Simulation summary

amorphous gallium-zinc oxide (2:1 Ga:Zn), Ga atom (neighbours O at 1.87, 1.93, 1.98 and 2.02 Å; H at 1.79 Å; nearest metal Ga at 2.83 Å; 1.74 Å from the defect) at an O vacancy holding one H (charge 0; as H on metal; the missing O was bonded to 3 Ga; nearest metals Ga at 1.7 Å, Ga at 1.7 Å, Ga at 2.0 Å, Ga at 3.3 Å and Zn at 3.4 Å)
functional: HSE06 on r2SCAN geometries
remark: not checked against measurements; a learned potential made the glass; this method's Ga and In couplings were 30 to 70% too small in two measured radicals; the isotropic part lacks core polarization; this form is never the stable one in HSE06
isotropic ⁶⁹Ga hyperfine coupling: 99.0 MHz
principal ⁶⁹Ga hyperfine value (smallest in size): 84.0 MHz
principal ⁶⁹Ga hyperfine value (middle in size): 85.0 MHz
principal ⁶⁹Ga hyperfine value (largest in size): 129 MHz

amorphous form of Ga2O3, Ga atom (neighbours O at 1.88, 1.89, 1.94, 1.95 and 1.99 Å; nearest metal Ga at 2.90 Å; 2.34 Å from the defect) at interstitial H (charge 0; as H on metal; nearest metals Ga at 1.8 Å, Ga at 2.3 Å, Ga at 2.7 Å, Ga at 3.0 Å and Ga at 3.0 Å)
functional: HSE06 on r2SCAN geometries
remark: a learned potential made the glass; this method's Ga and In couplings were 30 to 70% too small in two measured radicals; the isotropic part lacks core polarization; this form is never the stable one in HSE06
isotropic ⁶⁹Ga hyperfine coupling: -29.7 MHz
principal ⁶⁹Ga hyperfine value (smallest in size): -23.8 MHz
principal ⁶⁹Ga hyperfine value (middle in size): -32.5 MHz
principal ⁶⁹Ga hyperfine value (largest in size): -32.9 MHz

amorphous gallium-zinc oxide (1:1 Ga:Zn), Ga atom (neighbours O at 1.82, 1.82 and 1.87 Å; nearest metal Zn at 2.71 Å; 1.87 Å from the defect) at an O vacancy (charge +1; the missing O was bonded to 2 Ga and 1 Zn; nearest metals Ga at 1.9 Å, Zn at 2.2 Å, Ga at 2.9 Å, Ga at 3.0 Å and Ga at 3.6 Å)
functional: DFT (r2SCAN)
remark: not checked against measurements; a learned potential made the glass; this method's Ga and In couplings were 30 to 70% too small in two measured radicals; the isotropic part lacks core polarization; this form is never the stable one in HSE06
isotropic ⁶⁹Ga hyperfine coupling: 739 MHz
principal ⁶⁹Ga hyperfine value (smallest in size): 684 MHz
principal ⁶⁹Ga hyperfine value (middle in size): 687 MHz
principal ⁶⁹Ga hyperfine value (largest in size): 845 MHz

amorphous InGaZnO4 of low density (5.24 g/cm³), Ga atom (neighbours O at 1.84, 1.85, 1.89 and 1.97 Å; nearest metal In at 3.06 Å; 1.76 Å from the defect) at an O vacancy (charge +1; the missing O was bonded to 2 Ga and 1 Zn; nearest metals Ga at 1.8 Å, Ga at 1.8 Å, Zn at 2.2 Å, Ga at 3.2 Å and In at 3.4 Å)
functional: DFT (r2SCAN)
remark: not checked against measurements; a learned potential made the glass; this method's Ga and In couplings were 30 to 70% too small in two measured radicals; the isotropic part lacks core polarization; this form is never the stable one in HSE06
isotropic ⁶⁹Ga hyperfine coupling: 327 MHz
principal ⁶⁹Ga hyperfine value (smallest in size): 305 MHz
principal ⁶⁹Ga hyperfine value (middle in size): 308 MHz
principal ⁶⁹Ga hyperfine value (largest in size): 367 MHz